First-principles data

Crystal & System & Theory & Remark & Interstitial segregation energy from bulk TaN at the lowest-energy segregation site (negative if exothermic) [eV] \\
\hline
interstitial Cu at the Σ7 (21-30) twin boundary in WC-type TaN & 0.90 nm² per solute atom & PBEsol & not checked against measurements; it's nearly two separate defects in one place & -5.98 \\